When an O atom (bonded to 1 In, 2 Ga and 1 Zn; 3.48 Å from the defect) at an O vacancy holding one H (charge +1; as H on metal; the missing O was bonded to 2 In and 1 Ga; nearest metals In at 2.0 Å, Ga at 2.0 Å, In at 2.1 Å, Ga at 3.0 Å and In at 3.5 Å) in a-InGaZnO4 at a low density of 5.24 g/cm³ is calculated with r²SCAN (remark: such values missed their lab check; a learned potential made the glass), the oxygen-17 quadrupolar coupling C_Q is 2.70 MHz and the EFG asymmetry parameter η is 0.88.